First-principles data

| Formula | Space group | System | Functional | Remark | Result |
|---|---|---|---|---|---|
| elementary step *CH₃C(O)₂CHC(CH₃)O → *acac + *O over Ru(0001) | - | acac: acetylacetonate | optB88-vdW//rev-vdW-DF2 | not checked against measurements | reaction energy E_rxn, non-interacting separate adsorbates -1.15 eV |
| H abstraction from N₂H₄* to give NH₂NH* and H* on Mo(110) bearing 1.7 PhEt per nm² | - | 1.75 nm² cell, PhEt: ethylbenzene | r²SCAN+rVV10//rev-vdW-DF2 | the same calculation in rev-vdW-DF2 missed its lab check on clean surfaces' barriers; the search may have missed a lower arrangement of the layer; any barrier to entering the layer is left out | apparent activation energy relative to the gas-phase reactant -0.92 eV |
| gas-phase ion-pair formation e⁻ + BMe2(NEtMe) → BMe2⁻ + NEtMe⁺ (rearranged) + e⁻ | - | - | r²SCAN-D4//ωB97X-D3(BJ) | not checked against measurements | thermochemical threshold at 0 K 10.37 eV |
| amorphous indium gallium zinc oxide with an atomic ratio of In:Ga:Zn = 10:1:1 | - | O atom (bonded to 3 In; 2.82 Å from the defect) at interstitial H (charge -1; as H on metal; nearest metals In at 1.9 Å, In at 2.2 Å, In at 2.5 Å, In at 3.4 Å and In at 3.6 Å) | r²SCAN | not checked against measurements; a learned potential made the glass; usually not the lowest form at this charge; includes a lasting rearrangement of the glass; without the cell's charged background, about 0.2 eV higher per unit of positive charge; with the core hole its sign may differ | O 1s XPS binding energy shift (initial-state approximation) referenced to the mean of all O sites in the defect-free film -0.73 eV; initial-state O 1s core-level binding energy shift relative to the same atom in the defect-free structure 0.12 eV |
| regular zinc-oxygen bond near the interface of amorphous SiO₂ on amorphous InGaZnO₄ | - | 0.6 Å into the amorphous SiO2 from interface 1, total charge 0, reaction: Zn-O + H2 → Zn-H + H-O | r²SCAN | one path at one site in one model; not checked against measurements | barrier for the forward reaction 2.43 eV; reverse reaction barrier 0.32 eV; reaction energy 2.12 eV |
| amorphous Si3N4 with 4.3 NH2 and 4.3 NH per nm² | - | reaction N-[C4H8O]* + Mo(NtBu)2(NMe2)2 → N-Mo(NtBu)2(NMe2)* + [C4H8O]NMe2* (Mo(NtBu)2(NMe2)2 = bis(tert-butylimido)bis(dimethylamido)molybdenum) at a full inhibitor layer of butanal (bound by butanal → C4H8O*; 0.9 per nm²), 1.16 nm² cell | HSE06-D3(BJ)//r²SCAN+rVV10 | not checked against measurements; from a constrained structure, not a true saddle; its edge-sharing tetrahedra may be unusually reactive; one patch of a glass that a learned potential made; the slab has a lower form | ΔE‡ relative to the separated reactants 4.27 eV |
| N vacancy with added 2 F near the interface of Al2O3 on GaN(0001) | - | interface 1 (Al₂O₃ on Ga-polar GaN(0001)), 1.5 Å into the GaN | r²SCAN | one site in one model; the defect moves or rebonds away from this site; includes a wider rearrangement of the stack; not checked against measurements | binding energy (positive if bound) relative to 2 separate atoms of interstitial F 5.1 Å into the GaN (Fermi level at the VBM of GaN) 7.19 eV; binding energy (positive if bound) relative to 2 separate atoms of interstitial F 5.1 Å into the GaN (Fermi level at mid-gap of GaN) 7.26 eV; binding energy (positive if bound) relative to 2 separate atoms of interstitial F 5.1 Å into the GaN (Fermi level at the CBM of GaN) 4.90 eV |
| HCOOH* → COOH* + H* on Co(0001) | - | - | optB88-vdW//rev-vdW-DF2 | the same calculation in rev-vdW-DF2 missed its lab check; the barrier may be far too high, as the path may not begin at the reactant's lowest pose | activation barrier relative to the adsorbed reactant 0.48 eV; apparent activation energy relative to the gas-phase reactant -0.21 eV |
| F on O's site in amorphous In-Zn oxide (In:Zn = 2:1) | - | at an O site originally bonded to In at 2.09 Å, In at 2.09 Å, In at 2.12 Å, Fermi level at the conduction band minimum, against ½F2 and ½O2 | HSE | a learned potential made the glass; not checked against measurements; one site in one model | E_f (q = +1) -1.74 eV |
| the gas-phase ion-pair formation e⁻ + NiCl2(OH2) → NiCl2⁻ + H2O⁺ + e⁻ | - | - | CCSD(T)//ωB97X-D3(BJ) | not checked against measurements | thermochemical threshold at 0 K 10.28 eV |
| PtGe (platinum germanide) | Pnma | slip along [010] on the (101) plane, slip between adjacent atomic layers 1.60 Å apart, cell setting with b < a < c | RPBE on r²SCAN geometries | not checked against measurements | γ_us (normal relaxation only) 551 mJ/m² |
| amorphous In-Ga oxide (In:Ga = 1:5) | - | Ga atom (bonded to 4 O at 1.82 to 1.88 Å) (the 3rd highest in coupling of 3 such), defect-free, quenched sample 1 | HSE06 on r²SCAN geometries | such values missed their lab check; a learned potential made the glass | ⁷¹Ga quadrupole coupling constant (C_Q) -20.9 MHz |